Calculated properties

## amorphous InGaZnO4, O atom (bonded to 1 In, 1 Ga and 1 Zn; 3.01 Å from the defect) at interstitial H (charge -1; as H on metal; nearest metals Ga at 1.7 Å, Zn at 1.7 Å, Ga at 3.0 Å, In at 3.3 Å and Ga at 3.4 Å)
HSE06 on r2SCAN geometries results
remark: such values missed their lab check; a learned potential made the glass; the structure isn't a minimum in HSE06; usually not the lowest form at this charge
quadrupole coupling C_Q of ¹⁷O: 5.17 MHz